Within PBEsol, W4V2CN5 [P3m1] (same cell size and shape as Nb4V2CN5) is found to have a theoretical bandgap energy of 0.00 eV. Within HSE06, Na2YBiTe2Se2 [P2/m] is found to have a theoretical bandgap energy of 2.21 eV. Ca2Rh3Ni [R-3m] (-1% uniaxial strain along [1-100]) was studied in r2SCAN+rVV10, where its theoretical bandgap energy equals 0.00 eV. Within PBEsol+DMFT, HfTi2Au9 [P-3m1] is found to have a theoretical bandgap energy of 0.00 eV. Ta2Au3 [P4/nmm] was studied in HSE06, where its theoretical bandgap energy equals 0.00 eV. Within LDA, CuAuF4 [C2/m] is found to have a theoretical bandgap energy of 0.00 eV. Within DD-r2SCANH, tetragonal SrZrO3 is found to have a theoretical bandgap energy of 6.25 eV. Within HSE12s, LiNbRhIn [F-43m] is found to have a theoretical bandgap energy of 1.11 eV. Al2ZrN2 [C2/m] was studied in LDA (VWN), where its theoretical bandgap energy equals 0.00 eV. Within HSE06, CoAl3 [P4/mmm] is found to have a theoretical bandgap energy of 0.00 eV. Within HSE06, Sn3Ge6Si [R3m] is found to have a theoretical bandgap energy of 0.00 eV. BaZnAlSi2 [I-4m2] was studied in HSE03, where its theoretical bandgap energy equals 0.00 eV.